First-principles data

Q: What does DD-RSH-CAM give for Ta_Ti in rhombohedral barium titanium oxide (R3m, rhombohedral) (remark: this method missed its lab check on levels)?
A: The luminescence band width at 300 K for capture of a hole by the defect with charge 0 is 0.73 eV.

Q: What does HSE06 give for Sr_B in Al7BN8 (Cm, monoclinic) (chemically ordered alloy) (remark: a charge may not be stable; not checked against measurements)?
A: The photoluminescence linewidth at 300 K for recombination of a conduction-band electron with the defect in charge state 0 is 0.62 eV.

Q: What does DD-RSH-CAM give for Cd_Al in ordered Ga0.25Al0.75P (P-43m, cubic) (chemically ordered alloy) (remark: not converged with the cell's size; this method missed its lab check on levels)?
A: The photoluminescence linewidth at 300 K for recombination of a conduction-band electron with the defect in charge state 0 is 0.28 eV.

Q: What does HSE06 give for interstitial C in Ga3AlP4 (P-43m) (an ordered alloy) (remark: a lower state may be missing; this method missed its lab check on levels)?
A: The luminescence band width at 300 K for capture of a hole by the defect with charge -1 is 0.37 eV.

Q: What does HSE06 give for Mn_B in zinc-blende boron phosphide (F-43m, cubic) (remark: this method missed its lab check on levels)?
A: The luminescence band width at 300 K for capture of a hole by the defect with charge -1 is 0.23 eV.

Task: estimate the HSE06 result for Bi on Al's site in ScAl7N8 (Cm) (an ordered alloy, on the 2a site with 4 N neighbours at a mean 1.91 Å).
Answer: photoluminescence linewidth at 300 K for recombination of a conduction-band electron with the defect in charge state +1 0.56 eV

Q: What does DD-RSH-CAM give for Re_Y in trigonal yttrium oxyfluoride (remark: a charge may not be stable)?
A: The luminescence band width at 300 K for capture of a hole by the defect with charge +1 is 0.94 eV.

Task: estimate the DD-RSH-CAM result for interstitial Cr in Al2SbAs (P-4m2) (an ordered alloy) (remark: a lower state may be missing; a charge may not be stable; this method missed its lab check on levels).
Answer: photoluminescence linewidth at 300 K for recombination of a conduction-band electron with the defect in charge state +2 0.22 eV

Q: What does DD-RSH-CAM give for Cr_Al in luzonite Ga0.75Al0.25As (chemically ordered alloy) (remark: this method missed its lab check on levels)?
A: The photoluminescence linewidth at 300 K for recombination of a conduction-band electron with the defect in charge state 0 is 0.23 eV.

Q: What does DD-RSH-CAM give for vanadium on the magnesium site in magnesium aluminum oxide spinel (remark: this method missed its lab check on levels)?
A: The luminescence band width at 300 K for capture of a hole by the defect with charge 0 is 0.88 eV.

Q: What does DD-RSH-CAM give for Zn_Si in zircon (ZrSiO4)?
A: The photoluminescence linewidth at 300 K for recombination of a conduction-band electron with the defect in charge state -1 is 0.77 eV.